Simulation summary

r2SCAN predicts that Mg3STe2 in Imm2 has a ΔEf of -1.23 eV atom⁻¹.

r2SCAN predicts that Pt2SnSi2 in P63/mmc has a ΔEf of -0.58 eV atom⁻¹.

r2SCAN predicts that Ti3Si4Ge2 in C2 has a ΔEf of -0.44 eV atom⁻¹.

PBEsol predicts that FeCu4S5 in I-4 has a ΔEf of -0.30 eV atom⁻¹.

PBEsol gives NaHg2AlS4 in I-42m a ΔEf of -0.68 eV atom⁻¹.

optPBE-vdW gives LiSeAsO in Cm a ΔEf of -1.04 eV atom⁻¹.

PBEsol predicts that Au2Sn3Pb in P42/mcm has a ΔEf of -0.11 eV atom⁻¹.

r2SCAN gives W2RuNi in P4/mmm a ΔEf of 0.03 eV atom⁻¹.

MS0 predicts that Li2CdPbO4 in Imma (Imma ordering, 46% unlike pairs) (remark: doubtful: it includes the strain energy of another functional's geometry) has a ΔEf of -1.37 eV atom⁻¹.

rMS-RPBEl predicts that Ba2CdAuZn4 in Pm (remark: doubtful: it includes the strain energy of another functional's geometry) has a ΔEf of -0.24 eV atom⁻¹.

PET-OMat-S (machine-learned potential) gives MgAgZn2Se4 in Ama2 a ΔEf of -0.62 eV atom⁻¹.

RPA@r2SCAN predicts that RbAlPH in P63mc has a ΔEf of -0.64 eV atom⁻¹.

HSE06 gives Y2AuCu in Fm-3m (remark: doubtful: it includes the strain energy of another functional's geometry) a ΔEf of -0.58 eV atom⁻¹.

HSE06 gives NbCoNi in Cmcm a ΔEf of 0.06 eV atom⁻¹.

PBEsol predicts that Y2HfIr3 in P4/mmm has a ΔEf of -0.83 eV atom⁻¹.

rev-vdW-DF2 predicts that BiSeCl in P21/m has a ΔEf of -0.72 eV atom⁻¹.

r2SCAN+rVV10 predicts that WCuAl in Imma has a ΔEf of -0.12 eV atom⁻¹.

TPSS gives Tl5AgO2Te in P4/mmm a ΔEf of -0.26 eV atom⁻¹.

HSE06 gives In2Al5P7 in R3m a ΔEf of -0.59 eV atom⁻¹.

HSE06 gives Y3Ni3Zn2N2 in R-3m (remark: doubtful: it includes the strain energy of another functional's geometry) a ΔEf of -0.44 eV atom⁻¹.

HSE06 gives Nb2VW in P4/mmm a ΔEf of 0.03 eV atom⁻¹.

PBEsol predicts that VNb5Sn2 in P-4m2 has a ΔEf of -0.18 eV atom⁻¹.

LDA predicts that HfTiZr2O2 in Cm (remark: doubtful: it includes the strain energy of another functional's geometry) has a ΔEf of -2.05 eV atom⁻¹.

r2SCAN gives Au2ZnGa3 in Pn-3m a ΔEf of -0.22 eV atom⁻¹.